{"compound": "amorphous In-Ga-Zn oxide (In:Ga:Zn = 2:3:1)", "system": "O atom (of a hydroxyl; neighbours Ga at 1.91 Å (which has 4 O), In at 2.25 Å (5 O), Zn at 2.45 Å (5 O); H at 0.982 Å; 0.98 Å from the defect) at interstitial H (charge +1; as a hydroxyl; nearest metals Ga at 2.5 Å, In at 2.7 Å, In at 2.9 Å, Zn at 3.1 Å and Ga at 3.1 Å)", "method": "LAK on r²SCAN geometries", "remark": "such values missed their lab check; a learned potential made the glass", "C_Q(¹⁷O) [MHz]": -5.53, "EFG tensor asymmetry": 0.72}
{"compound": "amorphous 3:2:1 indium-gallium-zinc oxide", "system": "O atom (bonded to 2 Ga and 1 Zn; 3.84 Å from the defect) at interstitial H (charge +1; as a hydroxyl; nearest metals Ga at 2.4 Å, Zn at 2.5 Å, Ga at 2.8 Å, Zn at 2.9 Å and Ga at 3.1 Å)", "method": "LAK on r²SCAN geometries", "remark": "such values missed their lab check; a learned potential made the glass", "C_Q(¹⁷O) [MHz]": 4.93}
{"compound": "a-In-Ga-O (cation ratio In:Ga = 1:5)", "system": "O atom (of a hydroxyl; neighbours Ga at 1.86 Å (which has 4 O), In at 2.32 Å (4 O); H at 0.989 Å; 0.99 Å from the defect) at interstitial H (charge -1; as a hydroxyl; nearest metals Ga at 2.4 Å, In at 2.6 Å, Ga at 2.7 Å, Ga at 2.9 Å and Ga at 2.9 Å)", "method": "r²SCAN", "remark": "such values missed their lab check; a learned potential made the glass; metals trap two of the electrons, and in HSE06 such forms are almost never as stable as charge +1", "C_Q(¹⁷O) [MHz]": 6.17, "EFG tensor asymmetry": 0.68}
{"compound": "amorphous 1:4:1 indium-gallium-zinc oxide", "system": "O atom (bonded to 1 In, 2 Ga and 1 Zn; 2.57 Å from the defect) at an O vacancy (charge +2; the missing O was bonded to 1 In, 2 Ga and 1 Zn; nearest metals Ga at 1.9 Å, Zn at 2.2 Å, In at 2.3 Å, Ga at 2.4 Å and Ga at 3.5 Å)", "method": "LAK on r²SCAN geometries", "remark": "such values missed their lab check; a learned potential made the glass; includes a lasting rearrangement of the glass", "C_Q(¹⁷O) [MHz]": -2.79}
{"compound": "amorphous 5:1:6 indium-gallium-zinc oxide", "system": "O atom (bonded to 1 In, 1 Ga and 2 Zn at 1.88 to 2.29 Å), quenched structure 6, no defects", "method": "LAK on r²SCAN geometries", "remark": "such values missed their lab check; a learned potential made the glass; the sign means little, as η is near 1", "C_Q(¹⁷O) [MHz]": -2.08}
{"compound": "glassy Ga2O3", "system": "O atom (bonded to 2 Ga; 2.77 Å from the defect) at an O vacancy holding one H (charge +1; as H on metal; the missing O was bonded to 3 Ga; nearest metals Ga at 1.9 Å, Ga at 2.0 Å, Ga at 2.4 Å, Ga at 2.8 Å and Ga at 3.6 Å)", "method": "LAK on r²SCAN geometries", "remark": "such values missed their lab check; a learned potential made the glass; the sign means little, as η is near 1", "C_Q(¹⁷O) [MHz]": -4.35}
{"compound": "a-In-Zn-O (cation ratio In:Zn = 1:3)", "system": "O atom (bonded to 1 In and 3 Zn; 3.31 Å from the defect) at an O vacancy holding one H (charge +1; as H on metal; the missing O was bonded to 1 In and 3 Zn; nearest metals Zn at 1.8 Å, In at 2.1 Å, Zn at 2.5 Å, Zn at 2.6 Å and Zn at 2.9 Å)", "method": "HSE06 on r²SCAN geometries", "remark": "such values missed their lab check; a learned potential made the glass", "C_Q(¹⁷O) [MHz]": -0.98}
{"compound": "amorphous 1:3:6 indium-gallium-zinc oxide", "system": "O atom (bonded to 1 Ga and 3 Zn; 2.59 Å from the defect) at an O vacancy with one H 2.3 Å away (charge -1; as H on metal; the missing O was bonded to 1 Ga and 3 Zn; the metals nearest to the vacant site are Ga at 1.5 Å, Zn at 1.7 Å, Zn at 1.7 Å, Zn at 2.6 Å and In at 3.4 Å)", "method": "LAK on r²SCAN geometries", "remark": "such values missed their lab check; a learned potential made the glass; metals trap two of the electrons, and in HSE06 such forms are almost never as stable as charge +1", "C_Q(¹⁷O) [MHz]": -2.38}